Simulation summary

With HSE06, we obtain for CdAs2 (I4122) a volume per atom of 25.5 Å³/atom.

Calculations on tetragonal ordered In0.5Al0.5As0.5Sb0.5 (P4/mmm) with PBEsol yield a volume per atom of 23.0 Å³/atom.

With HSEsol, we obtain for orthorhombic YIrGe2 (Cmcm) (under an applied pressure of 3 GPa) a volume per atom of 18.5 Å³/atom.

With AM05, we obtain for tetragonal NbRuCu (I4mm) a volume per atom of 14.3 Å³/atom.